| Compound | Space group | System | Theory | Calculated band gap [eV] |
|---|---|---|---|---|
| (010) SnSiGe2 surface | #44 | 13.6 Å layer with hydrogen surface passivation | HSE12 | 0.75 |